Calculated properties

Q: What does hybrid DFT (HSE06) give for a neutral Si vacancy (site 1 of 3) in La2RhNi3Si4 in P-4m2 (30-atom cell, from the pure elements) (remark: doubtful: it includes the strain energy of another functional's geometry)?
A: The formation energy is 2.4 eV.